Simulation summary

Q: What does LDA give for the (112̄0) surface plane of ZnAuRh₂Ba₄ (space group P6̄m2, hexagonal) (11.3 Å thick)?
A: The work function is 1.83 eV.

Q: What does rev-vdW-DF2 give for a 2D sheet of PtTaSe₅ (space group Cmcm, orthorhombic) (2L)?
A: The work function is 5.53 eV.

Q: What does HSE06 give for a (101)-oriented film of MoW₂ (slab thickness ca. 12 Å, Miller indices {310} in the underlying cubic lattice, V substitution at the outermost W positions)?
A: The work function is 3.80 eV.

Task: estimate the r2SCAN result for the (101) surface plane of Ga₅YLa₄ (space group P4/mmm, tetragonal) (10.8 Å thick).
Answer: work function 3.20 eV

Q: What does MVS give for the (112̄0) surface plane of B₄PAs₂Sb (space group R3m, rhombohedral) (5.1 Å thick) (remark: doubtful)?
A: The work function is 5.53 eV.

Q: What does r²SCAN+rVV10 give for the (100) surface plane of AlPt₂Mg (space group I4/mmm, tetragonal) (4.1 Å thick) (remark: doubtful)?
A: The work function is 4.20 eV.

Q: What does HSE03 give for the (101) surface plane of GaZnHf₄ (space group P4/mcc, tetragonal) (8.1 Å thick)?
A: The work function is 3.70 eV.

Task: estimate the r2SCAN result for the (100) surface plane of NbTiGe₂Si₂ (space group C2, monoclinic) (4.3 Å thick).
Answer: work function 4.36 eV

Q: What does PBEsol give for the (10-10) surface of Hf2Se (space group P63/mmc) (11.8 Å film)?
A: The work function is 3.99 eV.

Task: estimate the HISS result for the (111) surface of PdIn2 (space group Fm-3m) (14.7 Å film) (remark: doubtful).
Answer: work function 4.16 eV

Task: estimate the PBEsol result for the (001) surface of Zr8Si (space group I4/mmm) (8.4 Å film).
Answer: work function 3.76 eV

Q: What does SCAN+rVV10 give for the (101̄0) surface plane of AlTaTi (space group P6₃/mmc, hexagonal) (3.9 Å thick)?
A: The work function is 3.97 eV.